Compound & Symmetry & System & Functional & V/N [Å³ per atom] \\
\hline
rhombohedral AsClMg$_{2}$ & #160 & under biaxial strain of +3% in the (0001) plane & LAK & 27.6 \\